First-principles data

a-InGaZnO (In:Ga:Zn = 2:3:1), O atom (bonded to 3 In and 1 Ga; 3.12 Å from the defect) at interstitial H (charge +1; as a hydroxyl; nearest metals In at 2.7 Å, In at 2.8 Å, In at 2.9 Å, In at 2.9 Å and In at 3.0 Å) by r²SCAN (remark: not checked against measurements; a learned potential made the glass; without the cell's charged background, about 0.2 eV higher per unit of positive charge; with the core hole its sign may differ) → initial-state O 1s binding-energy shift (relative to its element's mean in the defect-free film) 0.57 eV, initial-state O 1s binding-energy shift (relative to the same atom without the defect) 0.26 eV
H-transfer step from adsorbed CH2CHCHCH2 to the Ir(211) surface, CH2CHCHCH2* → CH2CHCCH2* + H* by r²SCAN+rVV10//rev-vdW-DF2 (remark: not checked against measurements) → reaction energy (each species adsorbed separately) 0.10 eV
single H2O inserted into amorphous In-Ga-Zn oxide (2:1:1 cation ratio) as an intact molecule or an OH pair, charge 0, as two hydroxyls, with O bonded to In at 2.15 Å, In at 2.18 Å, In at 2.45 Å, and O bonded to Zn at 1.95 Å, In at 2.11 Å by r²SCAN (remark: a learned potential made the glass) → highest harmonic wavenumber of the defect's atoms, with the host held 3699 cm-1, mean Bader charge of that O -1.27 e
isolated neutral He–Cu atom pair, lowest electronic state found by scalar-relativistic r²SCAN → highest occupied orbital energy (2 Å apart) -4.82 eV, highest occupied orbital energy (2.2 Å apart) -4.86 eV, highest occupied orbital energy (2.4 Å apart) -4.84 eV, highest occupied orbital energy (2.6 Å apart) -4.85 eV, highest occupied orbital energy (2.8 Å apart) -4.87 eV
amorphous SiO2 surface bearing 4.1 OH groups per nm², RuO4 adsorbed on a full inhibitor layer of HCOOH (bound by HCOOH + OH* → CHO2* + H2O; 4.1 per nm²), 1.45 nm² cell, gas at 10 Pa by transition-state theory on optB88-vdW//r²SCAN+rVV10 (remark: not checked against measurements; one patch of a glass that a learned potential made; the slab has a lower form; with estimated vibrations) → log10 of the equilibrium fractional coverage by the intact molecule, ignoring reactions (250 °C) -5.0
Si dangling bond (backed by three O) with added H near the interface of SiO2 on Si(001) (model 3), 3.6 Å into the amorphous SiO2 from interface 2 by r²SCAN (remark: one site in one model; shallow levels aren't counted; a lower structure may be missing) → stable charge across the gap of Si 0.00 e
the gas-phase reaction Zr(NMe2)2(OiPr)2 → Zr(NMe2)2(OiPr) + OiPr by PBE0-D3(BJ) (remark: not checked against measurements) → bond dissociation enthalpy at 298 K 466.1 kJ/mol, reaction entropy at 298 K and 1 bar 186 J/(mol K)
[MoO2(H3SiO4)2(H2O)2] = [MoO2(H3SiO4)2(OH)]⁻ + H2O + H⁺ in water, ligand, in any protonation state: silicate by r²SCAN-D4/SMD//B3LYP-D4 with 12 explicit outer waters (remark: the same calculation in ωB97M-V/SMD missed its lab check; the method's mean absolute error on like measurements is 2.6 log units) → pKa at 25 °C 4.4